First-principles data

- PrRhSi2 (Cmcm): r2SCAN meta-GGA average volume per atom 18.9 A^3/atom